DFT results

HSEsol predicts that neutral Ca_In in CaNi2In2 [I4/mmm, #139] (supercell size: 25 atoms) has a density of states within about 0.4 eV of the Fermi level of 0.430 states/eV per atom.

LDA gives Fe5Ga3 [Cmmm, #65] a density of states within about 0.4 eV of the Fermi level of 0.947 states/eV per atom, a spin polarisation near the Fermi level of -58.60 % and a largest spin moment on one atom of 1.931 μB.

r2SCAN+D3(BJ)-ATM predicts that Ta_W (next to 2 Mo, 1 Nb and 5 W) in NbW4Mo [C2/m, #12] (sublattice concentration 1/24) (remark: doubtful) has a density of states within about 0.4 eV of the Fermi level of 0.424 states/eV per atom.

rev-vdW-DF2 predicts that neutral Sn_Se (site 2 of 3) in TaSn4S7Se3 [P3m1, #156] (supercell size: 45 atoms) has a density of states within about 0.4 eV of the Fermi level of 0.237 states/eV per atom.

r2SCAN predicts that Pt_Ir in A15 Nb3Ir (sublattice concentration 1/8) has a density of states within about 0.4 eV of the Fermi level of 0.733 states/eV per atom.

r2SCAN predicts that neutral Va_Cu (5-fold site) in La2PdCu3Ge4 [P-4m2, #115] (supercell size: 30 atoms) has a density of states within about 0.4 eV of the Fermi level of 0.439 states/eV per atom.

HSEsol predicts that Pt2Al3 [P-3m1, #164] has a density of states within about 0.4 eV of the Fermi level of 0.173 states/eV per atom.

PBEsol gives HfTi4NbN6 [P4mm, #99] a density of states within about 0.4 eV of the Fermi level of 0.409 states/eV per atom.

PBEsol predicts that Sn substituting for In in La2Pd4InAl [P-3m1] (1 in 4) has a density of states within about 0.4 eV of the Fermi level of 0.554 states/eV per atom.

MS-PBEl predicts that S_Te in ScPd5Te [P4/mmm, #123] (sublattice concentration 1/4) has a density of states within about 0.4 eV of the Fermi level of 0.365 states/eV per atom.

r2SCAN predicts that MgSc2Zn [P4/mmm] has a density of states within about 0.4 eV of the Fermi level of 0.848 states/eV per atom.

PBEsol gives a neutral Ti vacancy (site 1 of 2) in Ti3MnPt12 [P4/mmm] (32-atom cell) a density of states within about 0.4 eV of the Fermi level of 0.625 states/eV per atom, a spin polarisation near the Fermi level of 12.57 %, a net spin moment of the cell of 8.977 μB and a largest spin moment on one atom of 3.941 μB.